the hexagonal BrHOSr(11-20) surface (P63mc, hexagonal) (8.3 Å thin film) was studied in HSE06, where its calculated energy band gap equals 5.46 eV.
Within PBEsol, tetragonal Ag2BaGaSn (P4/nmm, tetragonal) is found to have a calculated energy band gap of 0.00 eV.